At the HSE06 on r2SCAN geometries level, a Zn atom (bonded to 4 O; 2.72 Å from the defect) at an O vacancy holding one H (charge -1; as H on metal; the missing O was bonded to 1 In, 1 Ga and 1 Zn; nearest metals Zn at 1.5 Å, Ga at 1.9 Å, In at 2.2 Å, Zn at 2.7 Å and In at 3.1 Å) in low-density amorphous InGaZnO4 (5.24 g/cm³) (remark: such values missed their lab check; a learned potential made the glass; metals trap two of the electrons, and in HSE06 such forms are almost never as stable as charge +1) shows a ⁶⁷Zn quadrupole coupling constant (C_Q) of 20.5 MHz.